fcc rhodium(111) electrodes sandwiching roughly 10 Å of melt-quenched Ta$_2$N, mean of 3 small samples, listed from the bottom up, close-packed rows parallel, the two leads aligned; r2SCAN + Landauer transport (remark: this method missed its lab check on sharp joins of pure metals; a learned potential made the glass; the film has at least partly crystallized; it has moments that may be an artifact); resistance–area product (RA) 3.20 fΩ m²
Mo(110), with half a layer of O in threefold hollows (2×1), band of the in-plane vibration of H bonded to three Mo (the lower in wavenumber of 2 such; 2 modes per cell) at the reacting site after the step H2 → H* + H* (H2 dissociates at a bond to H), 1.1 nm² cell; r2SCAN+rVV10 (remark: such values missed their lab check in r2SCAN+rVV10; the product may have lower forms); ω$_{harm}$ (intensity-weighted mean) 687 1/cm; harmonic band position after H → D exchange 486 1/cm
4H-SiC (P63mc), As on Si's site next to Mg on Si's site, 4H polytype, charge +1, spin 1, on the hexagonal site of Si and the quasi-cubic site of Si, about Cs symmetry, nucleus: As with 4 C at 1.87 to 1.94 Å, part of the defect, 5.0 Å from the atom with the most spin; DD-PBE0 on HSE06 geometries (remark: the isotropic part lacks core polarization); A$_{iso}$(⁷⁵As) 0.34 MHz; ⁷⁵As dipolar hyperfine coupling A$_{dip}$ (A∥ = A$_{iso}$ + 2A_dip) 0.63 MHz
monoclinic hafnium oxide (#14), Lu substituting for Hf (LuHf), charge -1, atom: O with 2 Hf at 2.00 to 2.08 Å and 1 Lu at 2.14 Å, 2.1 Å from the defect; PBEsol ΔSCF on r2SCAN geometries (remark: such values missed their lab check); O 1s binding energy shift with respect to the corresponding site in the pristine bulk -0.52 eV; O 1s BE shift referenced to the mean over O sites in the pristine host -0.75 eV
OH-terminated amorphous InGaZnO$_4$ (6.9 OH nm⁻²), N atom (in C4H12HfN2; bonded to 2 C and Hf) of the adsorbed product of the step O-H* + O-Hf(NMe2)3* → (O)2Hf(NMe2)2* + HNMe2 (earlier: Hf(NMe2)4 binds at O-H and loses NMe2 as HNMe2), surface coverage 0.86 nm⁻²; r2SCAN+rVV10 (remark: one small patch, and a learned potential made the glass; the surface is metastable, as it has a lower form; the product may have lower forms); bond length d(N-C) 1.45 Å; bond length d(N-Hf) 2.02 Å; vertical position with respect to the top non-H surface atom prior to adsorption 1.3 Å
amorphous In-Ga-Zn oxide (In:Ga:Zn = 5:1:6), Zn atom (bonded to 4 O; 2.58 Å from the defect) at interstitial H (charge -1; as a hydroxyl; nearest metals Zn at 2.6 Å, In at 2.7 Å, Ga at 2.8 Å, In at 2.9 Å and In at 2.9 Å); HSE06 on r2SCAN geometries (remark: such values missed their lab check; a learned potential made the glass; it may ionize in a larger cell; metals trap two of the electrons, and in HSE06 such forms are almost never as stable as charge +1); ⁶⁷Zn NMR quadrupolar coupling parameter C_Q -19.9 MHz
hydroxylated monoclinic ZrO$_2$(001) surface (7.5 bridging OH/nm²), adsorbed product of the step O-H* + O-Hf(C5H5)(NMe2)2* → (O)2Hf(C5H5)(NMe2)* + HNMe2 (earlier: HfCp(NMe2)3 binds at O-H and loses NMe2 as HNMe2), surface coverage 0.93 nm⁻²; r2SCAN on r2SCAN+rVV10 geometries (remark: the product may have lower forms); change in vacuum level on adsorption (after minus before) -0.42 eV
ordered Hf$_{0.5}$Zr$_{0.5}$O$_2$ (#7), Sc substituting for Hf next to W substituting for Hf (ScHf–WHf), polar orthorhombic phase, Hf and Zr in alternate (001) planes, charge 0, spin 1/2, about C1 symmetry, nucleus: Zr with 7 O at 2.03 to 2.25 Å, 3.47 Å from the atom with the most spin; DD-PBE0 on HSE06 geometries (remark: hardly checked against measurements for such a metal; the isotropic part is numerically unsure by about 3 MHz; the isotropic part lacks core polarization); ⁹¹Zr isotropic hyperfine coupling constant -11.9 MHz
Ag at the coincidence interface of Rh(111) with Si-terminated 3C-SiC(111), one solute atom per 0.75 nm², matched at 4:3 surface cells, rotated by 30°, SiC strained by 0.7% and 0.7%; DFT (PBEsol) (remark: the same calculation in r2SCAN missed its lab check; an idealized interface, with no sites tried inside the SiC; the conductor would break within itself first); free-surface minus interface segregation energy per solute atom (Rice-Wang, negative = embrittling), with the solute on the Rh fracture surface -0.73 eV
short-circuited TiN(111)/Pca2_1-Hf$_{0.5}$Zr$_{0.5}$O$_2$(001)/TiN(111) heterostructure with each electrode terminated by its Ti plane, 8 cation planes thick, ordered alloy, rock-salt TiN strained to fit the film, abrupt single-domain model, polarization counted from cubic fluorite, with W in place of all the outermost cations and 1 O added for each outermost cation at its top interface, polarized away from the top interface; TASK on r2SCAN+rVV10 geometries (remark: the same calculation in HSE06 missed its lab check; the film became distorted at an interface); φ$_{Bn}$ at the interface where P points from the electrode into the film 2.61 eV; φ$_{Bn}$ at the interface where P points from the film into the electrode 0.55 eV; hole injection barrier at the electrode from which the polarization points away 2.71 eV; hole Schottky barrier height with polarization pointing toward the interface 4.78 eV
amorphous phase of In-Ga-Zn-O with 1:4:1 cation stoichiometry, O atom (bonded to 2 Ga and 1 Zn; 2.54 Å from the defect) at interstitial H (charge -1; as H on metal; nearest metals Ga at 1.7 Å, Ga at 1.8 Å, Ga at 2.7 Å, Ga at 2.9 Å and Zn at 3.2 Å); r2SCAN meta-GGA (remark: not checked against measurements; a learned potential made the glass; usually not the lowest form at this charge; without the cell's charged background, about 0.2 eV higher per unit of positive charge; with the core hole its sign may differ); initial-state O 1s core-level binding energy shift relative to the O average in the defect-free film -0.24 eV; ΔE$_B$(O 1s, initial state) with respect to the same site in the defect-free cell -0.28 eV
α-quartz SiO$_2$(10$\bar{1}$0) with 7.6 vicinal silanols per nm², etch step (*O)3SiF + HF(g) → (*O)2SiF2 + *OH (HF breaking the Si-O back bond, with a neighbouring group of the surface as the proton's relay), computational cell spanning 1.31 nm² in the surface plane; rev-vdW-DF2//r2SCAN+rVV10 (remark: r2SCAN+rVV10 missed its lab check on barriers); activation energy E$_a$ with respect to the adsorbed reactant state 1.70 eV; E$_{TS}$ (relative to separated reactants) 1.05 eV; backward activation energy E$_a$,b 1.39 eV
CH$_3$OH* → CH$_3$O* + H* on Ir(211) precovered with 12.8 F/nm², 1.09 nm² of surface per periodic cell; rev-vdW-DF2 (remark: the barrier may be far too high, as the path may not begin at the reactant's lowest pose); O-H bond length in the transition state (breaking bond) 1.43 Å; rigid-slab imaginary frequency at the first-order saddle point, given as a positive number 846 1/cm; net Bader charge of the adsorbate at the transition state 0.07 e; zero-point vibrational energy correction to the forward reaction barrier -0.20 eV
amorphous phase of In-Ga-Zn-O with 2:3:1 cation stoichiometry, O atom (bonded to 2 In and 2 Ga; to 1 In and 2 Ga without the defect; 3.42 Å from the defect) at an O vacancy (charge 0; the missing O was bonded to 2 Ga and 1 Zn; nearest metals Ga at 0.9 Å, Ga at 2.0 Å, Zn at 2.2 Å, Zn at 2.9 Å and Ga at 3.2 Å); LAK on r2SCAN geometries (remark: such values missed their lab check; a learned potential made the glass; includes a lasting rearrangement of the glass; the sign means little, as η is near 1); C_Q(¹⁷O) -2.28 MHz
V_Ge center in the near-interface region of SiO$_2$-on-Si$_{0.75}$Ge$_{0.25}$(110) with Si$_{0.75}$Ge$_{0.25}$ strained in plane to Si, 4.6 Å into the Si0.75Ge0.25 from interface 2, at a site bonded to 4 Si, Fermi level at the VBM of Si0.75Ge0.25, against Ge; HISS (remark: one site in one model; a nearby site is lower; a lower state of another sort isn't counted; not checked against measurements); formation energy, charge state 0 4.25 eV
Mg monomer at a close-packed step on Ni(100); RPBE; adatom energy at the step bottom relative to the terrace -0.451 eV
bare Ti(0001) slab, surface Ti atom (bonded to 9 Ti, and to O of the adsorbate; 0.1 Å above the adsorbate-free surface's top heavy atom; one of 2 alike) beside reacted MeOH (split into CH3O (on Ti) and H (on Ti)), surface coverage 0.84 nm⁻²; r2SCAN ΔSCF on r2SCAN+rVV10 geometries (remark: its lab check passed, but had no case like this; other products may be lower); Ti 2p3/2 BE (vs. E$_F$, one-point calibration to experiment) 453.79 eV; Ti 2p3/2 relative binding energy (substrate line set to zero) 0.06 eV; Ti 2p3/2 XPS shift due to initial-state effects, measured from the substrate's own peak 0.24 eV; Ti 2p3/2 XPS shift due to final-state effects, measured from the substrate's own peak -0.18 eV
reaction Mo((CH3)3CN)2(N(CH3)2)2* → Mo((CH3)3CN)2(CH3NCH2)(N(CH3)2)* + H* on Si-terminated Mo3Si(110); harmonic transition-state theory on r2SCAN+rVV10//rev-vdW-DF2 (remark: the same calculation in rev-vdW-DF2 missed its lab check on barriers); base-10 logarithm of the forward reaction rate constant in s⁻¹ at 200 °C 3.0; base-10 logarithm of the forward reaction rate constant in s⁻¹ at 300 °C 4.7; base-10 logarithm of the forward reaction rate constant in s⁻¹ at 400 °C 6.0
Pmc2₁ MgZnO$_2$ with an Nb-for-Mg substitution level of 3.12% (6.6×10²⁰ cm⁻³), atomically ordered alloy, neutral dopants on a regular lattice, r2SCAN cell of the dopant-free crystal; r2SCAN meta-GGA (remark: the same calculation in HSE06 missed its lab check); Δm*$_{opt}$/m*$_{opt}$ due to SOC (rigid-band undoped host, same electron count) 0.0 %
interstitial oxygen close to the interface between Al$_2$SiO$_5$ and GaN(0001), 3.1 Å into the amorphous Al2SiO5 from interface 2, the N face, (000-1), of GaN against Al2SiO5, bonded to 1 Al + 1 O at charge +1, bonded to 1 Al + 1 Si at charge -2; HSE06 hybrid DFT (remark: one site in one model; includes a wider rearrangement of the stack; the defect moves or rebonds away from this site; this method missed its lab check; includes rebonding); configuration coordinate displacement ΔQ for the 0/-2 transition 21.0 amu^½ Å
β-Ga2O3 (C2/m), Co on Ga's site, on the Ga site with 6 O neighbours at a mean 2.00 Å, net spin 1 μB at charge +1 and 0 μB at charge 0; DD-r2SCAN (remark: the spin is unsure; a lower electronic state was found; such values missed their lab check); full width at half maximum of the emission band at 0 K for electron capture at charge +1 0.51 eV
alpha-alumina, F substituting for O next to Y substituting for Al (FO–YAl), charge 0, spin 1/2, about C1 symmetry, nucleus: Al with 6 O at 1.85 to 1.98 Å, 5.41 Å from the atom with the most spin; HSE06 hybrid DFT (remark: this charge is never the stable one); ²⁷Al quadrupolar coupling constant 2.36 MHz; electric field gradient asymmetry parameter 0.79; net spin within the atom's Voronoi cell 0.005 electrons; s-projected spin magnetization within the atom's PAW sphere 0.002 electrons; atomic p spin population ρ$_p$ (PAW sphere) 0.002 electrons; integrated d spin density inside the atomic PAW sphere 0.001 electrons
gas-phase ligand exchange NbH3Cp2 + SiH2Cl2 → NbH2Cp2Cl + SiH3Cl; transition-state theory with Eckart tunneling on r2SCAN-D4//ωB97X-D3(BJ) (remark: not checked against measurements; part of the path wasn't followed, so the barrier may be higher); log₁₀ of the second-order rate constant (cm³ molecule⁻¹ s⁻¹) in the infinite-pressure limit at 100 °C -28.0; log₁₀ of the second-order rate constant (cm³ molecule⁻¹ s⁻¹) in the infinite-pressure limit at 200 °C -25.2; log₁₀ of the second-order rate constant (cm³ molecule⁻¹ s⁻¹) in the infinite-pressure limit at 300 °C -23.3; log₁₀ of the second-order rate constant (cm³ molecule⁻¹ s⁻¹) in the infinite-pressure limit at 400 °C -22.0
gaseous V(OH)(OEt)3, name: triethoxo(hydroxo)vanadium; G0W0@ωB97X-D3(BJ)//ωB97X-D3(BJ) (remark: not checked against measurements); binding energy of occupied level 19, counted from the highest, with levels of like energy grouped 23.9 eV; binding energy of occupied level 20, counted from the highest, with levels of like energy grouped 30.0 eV